When antifluorite lithium oxide ((111) in-plane biaxial strain of -1.2%) is calculated with rigid-ion Morse (force field), the E(ε) − E(0) is 1.805 meV/atom and the average in-plane normal stress (+ tensile, − compressive) is -2.979 GPa. When tetragonal B3N2As in I-4m2, tetragonal ((001) in-plane biaxial strain of -1.6%) is calculated with PBE, the E(ε) − E(0) is 7.564 meV/atom and the average in-plane normal stress (+ tensile, − compressive) is -9.124 GPa. We ran PBE on trigonal ZrSiC2 in P3m1, trigonal ((0001) in-plane biaxial strain of -3%) and found that its E(ε) − E(0) is 18.82 meV/atom and its average in-plane normal stress (+ tensile, − compressive) is -7.773 GPa. We ran MS2 on zinc-blende beryllium sulfide in F-43m, cubic (ε = +3% along [111], all other strain components zero) and found that its E(ε) − E(0) is 8.267 meV/atom and its stress along the uniaxial loading direction (positive for tension) is 6.174 GPa. When stishovite (silica) (-2.4% [110] uniaxial strain) is calculated with PET-OMAD-S (machine-learned potential), the E(ε) − E(0) is 8.441 meV/atom and the stress along the uniaxial loading direction (positive for tension) is -14.95 GPa. We ran PBE on zinc-blende ZnSe ((001) in-plane biaxial strain of +1%) and found that its E(ε) − E(0) is 0.997 meV/atom and its average in-plane normal stress (+ tensile, − compressive) is 0.717 GPa. We ran PET-MAD-S 1.6+D3(BJ) (machine-learned potential) on B1 strontium sulfide ((111) biaxial strain, ε∥ = +4.5%, ε⊥ = 0) and found that its E(ε) − E(0) is 40.72 meV/atom and its average in-plane normal stress (+ tensile, − compressive) is 4.908 GPa. When B4 zinc oxide (+1.5% [0001] uniaxial strain) is calculated with Tersoff (force field), the E(ε) − E(0) is 1.236 meV/atom and the stress along the uniaxial loading direction (positive for tension) is 2.290 GPa. When rock-salt barium sulfide in Fm-3m, cubic ((001) in-plane biaxial strain of +1.6%) is calculated with PBE+D3(BJ), the E(ε) − E(0) is 5.679 meV/atom and the average in-plane normal stress (+ tensile, − compressive) is 1.670 GPa. We ran PBE on antifluorite Li2S in Fm-3m (-3% uniaxial strain along [111], other dimensions held) and found that its E(ε) − E(0) is 3.914 meV/atom and its stress along the uniaxial loading direction (positive for tension) is -2.768 GPa. We ran PBEsol on A-type lanthanum oxide (-2.4% [0001] uniaxial strain) and found that its E(ε) − E(0) is 2.626 meV/atom and its stress along the uniaxial loading direction (positive for tension) is -2.094 GPa. We ran PBEsol on zinc-blende gallium arsenide in F-43m, cubic (+2.4% [110] uniaxial strain) and found that its E(ε) − E(0) is 4.250 meV/atom and its stress along the uniaxial loading direction (positive for tension) is 2.465 GPa. When zinc-blende ZnS ((001) in-plane biaxial strain of -1.5%) is calculated with Stillinger-Weber (force field), the E(ε) − E(0) is 2.754 meV/atom and the average in-plane normal stress (+ tensile, − compressive) is -1.602 GPa. When rhombohedral InBPSb in R3m, rhombohedral ((0001) in-plane biaxial strain of -1.5%) is calculated with optB88-vdW, the E(ε) − E(0) is 4.975 meV/atom and the average in-plane normal stress (+ tensile, − compressive) is -2.364 GPa. When NaCl-type lithium iodide ((001) in-plane biaxial strain of +1.5%) is calculated with CHGNet 0.3.0+D3(BJ) (machine-learned potential), the E(ε) − E(0) is 1.160 meV/atom and the average in-plane normal stress (+ tensile, − compressive) is 0.456 GPa. When rhombohedral sodium indate in R-3m, rhombohedral (+1% [0001] uniaxial strain) is calculated with PET-OMat-S (machine-learned potential), the E(ε) − E(0) is 0.498 meV/atom and the stress along the uniaxial loading direction (positive for tension) is 1.230 GPa. We ran PBEsol on B3 aluminum phosphide ((001) biaxial strain, ε∥ = -4.5%, ε⊥ = 0) and found that its E(ε) − E(0) is 55.24 meV/atom and its average in-plane normal stress (+ tensile, − compressive) is -10.52 GPa. We ran PET-OMat-S (machine-learned potential) on trigonal ordered Ga0.5Al0.5N in P3m1, trigonal ((0001) in-plane biaxial strain of +1.2%) and found that its E(ε) − E(0) is 4.187 meV/atom and its average in-plane normal stress (+ tensile, − compressive) is 4.881 GPa. When C in Fd-3m (+1.6% uniaxial strain along [001]) is calculated with RPBE, the E(ε) − E(0) is 4.453 meV/atom and the stress along the uniaxial loading direction (positive for tension) is 15.85 GPa. We ran rigid-ion Morse (force field) on cubic magnesium oxide in Fm-3m, cubic ((111) in-plane biaxial strain of +2%) and found that its E(ε) − E(0) is 7.779 meV/atom and its average in-plane normal stress (+ tensile, − compressive) is 6.329 GPa. We ran PBE+D3(BJ) on GaAlPSb in Pmm2 (-3.6% uniaxial strain along [010], other dimensions held) and found that its E(ε) − E(0) is 13.46 meV/atom and its stress along the uniaxial loading direction (positive for tension) is -5.046 GPa. We ran BLYP on trigonal ScInGaN3 in P3m1, trigonal ((0001) in-plane biaxial strain of +2.25%) and found that its E(ε) − E(0) is 14.02 meV/atom and its average in-plane normal stress (+ tensile, − compressive) is 7.892 GPa. When Cu in Fm-3m (-2.4% biaxial strain in the (001) plane, other dimensions held) is calculated with EAM (force field), the E(ε) − E(0) is 13.13 meV/atom and the average in-plane normal stress (+ tensile, − compressive) is -7.846 GPa. When hcp silver in P63/mmc, hexagonal (+3% [1-100] uniaxial strain) is calculated with PBEsol (remark: doubtful), the E(ε) − E(0) is 4.558 meV/atom. We ran PET-OMat-S (machine-learned potential) on shandite-type Ni3Sn2S2 ((0001) biaxial strain, ε∥ = +1.5%, ε⊥ = 0) and found that its E(ε) − E(0) is 3.248 meV/atom and its average in-plane normal stress (+ tensile, − compressive) is 1.997 GPa. When anatase titanium dioxide ((001) biaxial strain, ε∥ = +2%, ε⊥ = 0) is calculated with Buckingham (force field), the E(ε) − E(0) is 13.79 meV/atom and the average in-plane normal stress (+ tensile, − compressive) is 9.149 GPa. When cubic barium fluoride in Fm-3m, cubic ((111) in-plane biaxial strain of -3%) is calculated with WC, the E(ε) − E(0) is 11.72 meV/atom and the average in-plane normal stress (+ tensile, − compressive) is -3.285 GPa. When marcasite iron disulfide in Pnnm, orthorhombic (-1.5% [001] uniaxial strain) is calculated with PBEsol, the E(ε) − E(0) is 2.726 meV/atom and the stress along the uniaxial loading direction (positive for tension) is -4.342 GPa. When rock-salt zirconium carbide ((001) biaxial strain, ε∥ = +3%, ε⊥ = 0) is calculated with PET-OMAD-S (machine-learned potential), the E(ε) − E(0) is 38.81 meV/atom and the average in-plane normal stress (+ tensile, − compressive) is 14.39 GPa. When tetragonal ordered ZnSe0.5Te0.5 in P-4m2, tetragonal ((001) in-plane biaxial strain of -2.4%) is calculated with Stillinger-Weber (force field), the E(ε) − E(0) is 11.21 meV/atom and the average in-plane normal stress (+ tensile, − compressive) is -3.030 GPa. We ran PBEsol on wurtzite boron nitride ((10-10) in-plane biaxial strain of -2%) and found that its E(ε) − E(0) is 16.38 meV/atom and its average in-plane normal stress (+ tensile, − compressive) is -22.63 GPa. When tetragonal diplatinum silicide in I4/mmm, tetragonal (+2.25% [100] uniaxial strain) is calculated with CHGNet 0.3.0 (machine-learned potential) (remark: doubtful), the E(ε) − E(0) is 2.171 meV/atom and the stress along the uniaxial loading direction (positive for tension) is 1.739 GPa.